Computed values

NiMnLaP₂ (space group I4̄m2, tetragonal); r2SCAN meta-GGA; imaginary part of the dielectric constant due to interband transitions at 0.5 eV 32; imaginary part of the dielectric constant due to interband transitions at 0.75 eV 26; imaginary part of the dielectric constant due to interband transitions at 1 eV 21; imaginary part of the dielectric constant due to interband transitions at 1.25 eV 18; imaginary part of the dielectric constant due to interband transitions at 1.5 eV 17; imaginary part of the dielectric constant due to interband transitions at 2 eV 16
NbTiCAs (space group P6₃mc, hexagonal); r2SCAN meta-GGA; imaginary part of the dielectric constant due to interband transitions at 3 eV 14; imaginary part of the dielectric constant due to interband transitions at 5 eV 10
Pt₂PdMg₈ (space group Immm, orthorhombic); r2SCAN meta-GGA; imaginary part of the dielectric constant due to interband transitions at 3 eV 8.2; imaginary part of the dielectric constant due to interband transitions at 5 eV 3.0
TaHf₃C₄ (space group R3̄m, rhombohedral); r2SCAN meta-GGA; imaginary part of the dielectric constant due to interband transitions at 0.5 eV 31; imaginary part of the dielectric constant due to interband transitions at 0.75 eV 15; imaginary part of the dielectric constant due to interband transitions at 1 eV 11; imaginary part of the dielectric constant due to interband transitions at 1.25 eV 9.0; imaginary part of the dielectric constant due to interband transitions at 1.5 eV 7.0; imaginary part of the dielectric constant due to interband transitions at 2 eV 9.9